[BEEF-vdW] BeInAlSe4 in I-4: Debye temperature from elastic wave velocities = 266.3 K
[PET-MAD-S 1.6 (machine-learned potential)] Ag2GaAlO4 in P-3m1: GH = 53.60 GPa, VRH-averaged elastic modulus E = 144.3 GPa, elastic stiffness coefficient c11 = 273.5 GPa, elastic stiffness coefficient c12 = 87.61 GPa, elastic stiffness coefficient c13 = 67.43 GPa, elastic stiffness coefficient c33 = 437.9 GPa
[GGA-PBEsol] Sr2OI2 in Ibam, +2% equibiaxial strain in (100), other strain components zero: frequency of the lowest Γ-point optical mode (negative values denote imaginary frequencies) = 40.15 cm^-1, average electronic part of the relative permittivity = 4.022, n_avg (long-wavelength limit, mean over directions) = 2.006
[GGA-PBEsol] Zr3Nb3N4 in R32: enthalpy of formation = -1.39 eV per atom
[HSE] MgYNi2P2 in P-3m1: V/N = 15.4 A^3/atom
[GW (G₀W₀@r2SCAN)] MgCdZn2TeS3 in Cm: calculated band-gap energy = 2.49 eV
[RS-DDH] Na2LiRhH6 in P-3m1: calculated minimum vertical band gap = 5.699 eV
[PBEsol+D3(BJ)] AuCN in R3m (remark: doubtful: it relaxed to a cell whose proportions differ from the given one's by over 8%): V/N = 17.0 A^3/atom